Computed values

[RPBE//rev-vdW-DF2] adsorbed CNH on the Al-terminated ZrAl₃(110) slab in the D0₂₃ structure (remark: the same calculation in rev-vdW-DF2 missed its lab check): reaction energy to form it from the gases CH₄, NH₃ and H₂ = 2.78 eV
[RPBE//rev-vdW-DF2] OH adsorbed on Mo(321) precovered with 3.0 (CH3)3CN per nm², 1.67 nm² cell (remark: the same calculation in rev-vdW-DF2 missed its lab check on clean surfaces; the layer has a lower arrangement that the search missed; the search may have missed a lower arrangement of the layer): formation energy relative to H₂O(g) and H₂(g) = -1.12 eV
[r²SCAN+rVV10//rev-vdW-DF2] SiFI₂ on the Si-terminated ZrSi₂(021) surface (axes c < a < b) (remark: the same calculation in rev-vdW-DF2 missed its lab check): ΔE_form (ref. HF(g), SiH₄(g), HI(g), H₂(g)) = -3.99 eV
[DFT-HSE06] interstitial carbon close to the interface of Al₂O₃ with the (0001) face of 4H-SiC, 3.6 Å into the 4H-SiC from interface 2, the C face, (000-1), of 4H-SiC against Al2O3, bonded to 1 C + 3 Si at charge +2, bonded to 1 C + 3 Si at charge -2, Fermi level at the VBM of 4H-SiC, against graphite (remark: one site in one model; not converged with the cell's size; not checked against measurements): defect formation energy E_f for q = 0 = 3.67 eV
[r²SCAN+rVV10] S_O near the amorphous HfO₂/MoS₂ monolayer heterointerface, 0.9 Å into the amorphous HfO2 from interface 2, at a site bonded to 3 Hf, Fermi level at the VBM of monolayer MoS2, against orthorhombic S8 and O2 molecules (remark: one site in one model; not checked against measurements): defect formation energy E_f for q = 0 = 2.65 eV
[HISS] interstitial O near the interface of Al2O3 on cation-terminated In0.5Ga0.5As(001), 5.8 Å into the amorphous Al2O3 from interface 1, the upper cation-terminated (001) face of In0.5Ga0.5As against Al2O3, bonded to 2 Al + 1 O at charge 0, bonded to 3 Al at charge -2, Fermi level at the VBM of In0.5Ga0.5As, against O2 molecules (remark: one site in one model; includes a wider rearrangement of the stack; not converged with the cell's size; not checked against measurements): defect formation energy E_f for q = -2 = -0.35 eV
[DFT-HSE06] N vacancy near the SiO₂/Al₀.₂₅Ga₀.₇₅N interface, polar faces of Al₀.₂₅Ga₀.₇₅N, 3.9 Å into the Al0.25Ga0.75N from interface 1, the metal face, (0001), of Al0.25Ga0.75N against SiO2, at a site bonded to 2 Al + 2 Ga, Fermi level at the VBM of Al0.25Ga0.75N, against N2 molecules (remark: one site in one model; not checked against measurements): defect formation energy E_f for q = -1 = 8.24 eV
[DFT-HSE06] interstitial F in amorphous In-Zn oxide (In:Zn = 1:1), at a site where it rests at charge -1 as a fluoride ion, with F bonded to Zn at 2.06 Å, In at 2.12 Å, Fermi level at the conduction band minimum, against ½F2 (remark: a learned potential made the glass; not checked against measurements; one site in one model; includes a lasting rearrangement of the glass): E^f (q = -1) = -3.35 eV
[DFT-r2SCAN] chlorine-on-oxygen substitutional defect in amorphous indium-gallium-zinc oxide (In:Ga:Zn molar ratio of 3:1:1), O site with original O–In bond lengths of 2.10, 2.18, 2.23 and 2.40 Å, EF at the CBM, referenced to ½Cl₂ and ½O₂ (remark: a learned potential made the glass; not checked against measurements; one site in one model; includes a lasting rearrangement of the glass): E^f (q = +1) = 0.60 eV
[rev-vdW-DF2] CH₃C(O)CHC(CH₂)O adsorbed on the Rh(100) surface (remark: this method missed its lab check): reaction energy to form it from the gases CH₄, H₂O and H₂ = 3.81 eV
[HISS] a Ge vacancy near the interface of SiO2 on Si0.75Ge0.25(001) strained to Si, 6.1 Å into the Si0.75Ge0.25 from interface 2, at a site bonded to 1 Ge + 3 Si, Fermi level at the VBM of Si0.75Ge0.25, against Ge (remark: one site in one model; a nearby site is lower; a lower state of another sort isn't counted; not converged with the cell's size; not checked against measurements): defect formation energy E_f for q = -1 = 5.13 eV, defect formation energy E_f for q = -2 = 6.19 eV
[DFT-r2SCAN] N_O point defect close to the interface of amorphous Al₂O₃ on amorphous InGaZnO₄, 5.2 Å into the amorphous Al2O3 from interface 2, at a site bonded to 3 Al, Fermi level at the VBM of amorphous InGaZnO4, against N2 molecules and O2 molecules (remark: one site in one model; includes a wider rearrangement of the stack; not converged with the cell's size; not checked against measurements): defect formation energy E_f for q = +2 = 3.31 eV, defect formation energy E_f for q = +1 = 4.53 eV
[DFT-HSE06] N_O point defect close to the interface of amorphous SiO₂ on amorphous InGaZnO₄, 0.3 Å into the amorphous SiO2 from interface 1, at a site bonded to 1 In + 1 Si + 1 Zn, Fermi level at the VBM of amorphous InGaZnO4, against N2 molecules and O2 molecules (remark: one site in one model; includes a wider rearrangement of the stack; not checked against measurements): defect formation energy E_f for q = +1 = 2.79 eV
[rev-vdW-DF2] adsorbed HCO on chd-precovered (1.3 nm⁻²) Ru(0001), 1.59 nm² cell, chd: 1,3-cyclohexadiene (remark: this method missed its lab check on clean surfaces; an adsorbed state may be short-lived; the search may have missed a lower arrangement of the layer): reaction energy to form it from the gases CH₄, H₂O and H₂ = 1.12 eV
[RPBE//rev-vdW-DF2] additional H adatom on Ir(211) already carrying 9.1 H atoms/nm², A = 1.09 nm² (remark: the same calculation in rev-vdW-DF2 missed its lab check on clean surfaces): formation energy w.r.t. H₂ gas = -0.28 eV, change in E_ads with respect to the pristine surface (positive = less strongly bound) = 0.36 eV
[RPBE//rev-vdW-DF2] Co/Si-terminated CoSi₂(110) with adsorbed Co(CH₂CHCH) (remark: the same calculation in rev-vdW-DF2 missed its lab check; some starts fell apart, so it may be short-lived): formation energy E_f with respect to solid cobalt and gaseous CH₄ and H₂ = 2.82 eV
[DFT-r2SCAN] Ga_Al defect near the Al₂O₃-on-Al₀.₂₅Ga₀.₇₅N(0001) interface, 4.8 Å into the amorphous Al2O3 from interface 2, the N face, (000-1), of Al0.25Ga0.75N against Al2O3, at a site bonded to 5 O, Fermi level at the VBM of Al0.25Ga0.75N, against α-Ga and fcc Al (remark: one site in one model; not checked against measurements): defect formation energy E_f for q = 0 = 3.21 eV
[rev-vdW-DF2] SiH3 adsorbed on Si-terminated C54-TiSi2(111) precovered with 15.4 F per nm², 1.36 nm² cell (remark: this method missed its lab check on clean surfaces; the surface itself rearranges; the layer rearranges into a lower form than its reference; the layer has a lower arrangement that the search missed; may include a further rebuilding of the surface): formation energy relative to SiH₄(g) and H₂(g) = 0.60 eV, change in E_ads with respect to the pristine surface (positive = less strongly bound) = 1.00 eV
[DFT-r2SCAN] O_i near the SiO₂/4H-SiC interface on the polar c-plane faces, 0.3 Å into the 4H-SiC from interface 1, the Si face, (0001), of 4H-SiC against SiO2, bonded to 1 C + 1 Si at charge 0, bonded to 2 Si at charge -2, Fermi level at the VBM of 4H-SiC, against O2 molecules (remark: one site in one model; its rebonding leaves an atom further out short of a bond; not checked against measurements): defect formation energy E_f for q = -1 = 1.89 eV
[DFT-HSE06] hydrogen interstitial (H_i) in a-In-Ga-Zn-O with In:Ga:Zn = 1:1:2, averaged across 6 sites, 2 Zn around each site, EF = Ec, μ referenced to ½E(H₂) (remark: a learned potential made the glass; not checked against measurements): formation energy in charge state -1 (hydride configurations only for charge -1) = 0.88 eV
[r²SCAN+rVV10//rev-vdW-DF2] Hf(CH3O)(MeCp)2(CH2) adsorbed on Hf/N-terminated HfN(100) (remark: the same calculation in rev-vdW-DF2 missed its lab check): formation energy taking Hf(s), CH₄(g), H₂O(g) and H₂(g) as the reference states = 10.38 eV
[DFT-r2SCAN] Al on Si's site near the interface of SiO2 on Si(001) (model 3), 1.6 Å into the amorphous SiO2 from interface 2, at a site bonded to 4 O, Fermi level at the VBM of Si, against fcc Al and Si (remark: one site in one model; not checked against measurements): defect formation energy E_f for q = -1 = -0.10 eV
[RPBE//rev-vdW-DF2] Al(acac)I adsorbed on Al-terminated Ni2Al3(10-11), acac: acetylacetonate (remark: the same calculation in rev-vdW-DF2 missed its lab check): formation energy (reference states: Al(s), CH₄(g), H₂O(g), HI(g), H₂(g)) = 2.84 eV
[r²SCAN+rVV10//rev-vdW-DF2] atomic Si adsorbed on Ru/Si-terminated CsCl-type RuSi(110) precovered with 6.2 C per nm², A = 0.97 nm² (remark: the same calculation in rev-vdW-DF2 missed its lab check on clean surfaces; the surface itself rearranges; may include a further rebuilding of the surface): formation energy relative to SiH₄(g) and H₂(g) = 0.42 eV, change in E_ads with respect to the pristine surface (positive = less strongly bound) = 0.34 eV
[optB88-vdW//rev-vdW-DF2] SiH2N(CH3)2 adsorbed on Mo/Si-terminated tetragonal MoSi2(110) (remark: the same calculation in rev-vdW-DF2 missed its lab check): ΔE_form (ref. CH₄(g), NH₃(g), SiH₄(g), H₂(g)) = -0.01 eV
[r²SCAN+rVV10//rev-vdW-DF2] Hf(CH3O)(CH3) adsorbed on Si-terminated HfSi(210) (axes b < c < a) (remark: the same calculation in rev-vdW-DF2 missed its lab check): formation energy taking Hf(s), CH₄(g), H₂O(g) and H₂(g) as the reference states = -0.47 eV
[DFT-r2SCAN] near-interface V_As in a pseudomorphic In₀.₅Ga₀.₅As/InP(001) heterostructure, 0.8 Å into the In0.5Ga0.5As from interface 1, at a site bonded to 1 Ga + 3 In, Fermi level at the VBM of In0.5Ga0.5As, against grey As (remark: one site in one model; not checked against measurements): defect formation energy E_f for q = +3 = 3.40 eV, defect formation energy E_f for q = +2 = 3.09 eV, defect formation energy E_f for q = +1 = 2.36 eV, defect formation energy E_f for q = 0 = 2.80 eV, defect formation energy E_f for q = -1 = 3.14 eV
[HISS] interstitial oxygen near the interface between amorphous Al₂O₃ and the underlying amorphous SiO₂, 2.0 Å from interface 1 inside amorphous Al₂O₃, coordinated by 1 Al + 1 O in the +1 charge state and by 3 Al in the -2 state, Fermi level at the a-Al₂O₃ valence-band maximum, isolated O₂ molecule as reference (remark: one site in one model; includes a wider rearrangement of the stack; not converged with the cell's size; not checked against measurements): defect formation energy E_f for q = 0 = 0.60 eV
[HISS] near-interface O interstitial in Si₂N₂O/Si(001), interface 1, depth 4.4 Å (a-Si₂N₂O), coordinated by 2 Si at charge 0 and by 3 Si at charge -2, EF = Si VBM, O₂ reference molecules (remark: one site in one model; not checked against measurements): defect formation energy E_f for q = -1 = 0.90 eV
[DFT-r2SCAN] interstitial hydrogen close to the interface of o-Hf₀.₅Zr₀.₅O₂(100) with amorphous Al₂O₃, 6.5 Å into the orthorhombic Hf0.5Zr0.5O2 from interface 1, bonded to 1 O at charge +1, bonded to 1 Hf + 1 Zr at charge -1, Fermi level at the VBM of orthorhombic Hf0.5Zr0.5O2, against H2 molecules (remark: one site in one model; its depth differs with its charge; not checked against measurements): defect formation energy E_f for q = +1 = -1.96 eV, defect formation energy E_f for q = -1 = 4.45 eV
[DFT-r2SCAN] interstitial hydrogen near the interface between amorphous HfO₂ and the underlying amorphous In₂O₃, 3.4 Å inside a-HfO₂ from interface 1, coordinated by 1 O (q = +1) or 2 Hf (q = -1), EF = EV of a-In₂O₃, H₂ molecule reference (remark: one site in one model; not converged with the cell's size; its depth differs with its charge; not checked against measurements): defect formation energy E_f for q = -1 = 3.12 eV
[HISS] substitutional Cl on the O site in amorphous Ga-Zn-O (Ga:Zn = 1:2), O site with d(O–Ga) = 1.85 Å and d(O–Zn) = 2.01, 2.01, 2.10 Å in the defect-free cell, εF at CBM, μ = ½E(Cl₂) and ½E(O₂) (remark: a learned potential made the glass; not checked against measurements; one site in one model; may include the glass's own relaxation; the ion has left its site, so it's more like an interstitial near a neutral vacancy): E^f (q = -1) = 2.06 eV